DFT results

- Rb₃CsAg₂Bi₂ in No. 6: DFT (r2SCAN) cell volume per atom 41 Å^3/atom
- V₂GaC MAX phase, (101̄0) biaxial strain, ε = +2.4%: HSEsol cell volume per atom 12 Å^3/atom
- Zr4GaSiC2 in P-6m2: DFT (PBEsol) cell volume per atom 16 Å^3/atom
- NbWSe₅ in No. 11, (100) biaxial strain, ε = +2.4%: GFN1-xTB (tight binding) cell volume per atom 19 Å^3/atom
- Mg₂CdZnTe₄ in No. 121: DFT (r2SCAN) cell volume per atom 33 Å^3/atom
- NbMn₂Ga in No. 225: DFT (r2SCAN) cell volume per atom 15 Å^3/atom
- La₂Cu₂AlInGa₄ in No. 25, (100) biaxial strain, ε = -1.5%: DFT (r2SCAN) cell volume per atom 19 Å^3/atom
- IrCo₃Pt in No. 160: SevenNet-l3i5 (machine-learned potential) cell volume per atom 13 Å^3/atom